Calculated properties

Calculations on ordered Ga0.5Al0.5PO4 (space group C2, no. 5) (temperature: 300 K) with r2SCAN meta-GGA yield a κL,a of 4.3 W/m-K, a κL along b of 4.4 W/m-K and a lattice thermal conductivity κl in the c direction of 6.2 W/m-K.

With r2SCAN+rVV10 shifted to the HSE06 gap, we obtain for As2CsPRb (space group Fmmm, no. 69) a n(589 nm) of 2.16.

Calculations on Al3SiY3 (space group Imm2, no. 44) with r2SCAN meta-GGA yield an E_f of -0.58 eV atom⁻¹.

With MS2, we obtain for ZrCl3 (zirconium trichloride) (space group P6_3/mcm, no. 193) a calculated energy band gap of 0.31 eV.

Calculations on holes in B (boron) (space group Pnnm, no. 58) with HSE06 with spin–orbit coupling yield a S at carrier concentration 1e+18 cm⁻³ and T = 900 K of 731 uV/K, a S at carrier concentration 1e+19 cm⁻³ and T = 900 K of 533 uV/K, a S at carrier concentration 1e+20 cm⁻³ and T = 900 K of 338 uV/K and a S at carrier concentration 1e+21 cm⁻³ and T = 900 K of 163 uV/K.

With r2SCAN meta-GGA, we obtain for C3CsMnN3 (space group Fm-3m, no. 225) (temperature: 600 K) a τ_median of heat-conducting phonons of 0.78 ps.

Calculations on the 197Au Mössbauer spectrum of ScZr2Au (space group P4mm) with r2SCAN meta-GGA yield a quadrupole splitting (QS) at the Au site of -1.68 mm/s, a Vzz at the Au nucleus of -15.8 ×10²¹ V/m² and an Au quadrupolar asymmetry parameter ηQ of 0.00.

With r2SCAN meta-GGA, we obtain for Ru2Th (space group Fd-3m, no. 227) a θCW of 73 K.

With r2SCAN+rVV10 with HSE06 band edges, we obtain for a cubic Si (110)/α-BiNbO4 (010) junction (remark: this method missed its lab check) a conduction band offset (Si relative to BiNbO4) of -0.42 eV.

With HSE06 hybrid DFT, we obtain for a niobium-for-hafnium substitution paired with interstitial oxygen (Nb_Hf–O_i) in monoclinic hafnium oxide (space group P2_1/c, no. 14) (remark: shallow levels aren't counted) a highest thermodynamically stable charge state of 3 e.

Calculations on Ca2NiRh (space group R3m, no. 160) with r2SCAN with spin–orbit coupling yield a magnetocrystalline anisotropy constant of 0.041 MJ/m³ and a magnetic anisotropy energy (MAE) of 0.013 meV per magnetic atom.

Calculations on Cd2OS (space group I-42d) with HSE06 with spin–orbit coupling yield a Seebeck coefficient Sa of the undoped material at 900 K of -638 uV/K and a Seebeck tensor component Scc at 900 K without doping of -575 uV/K.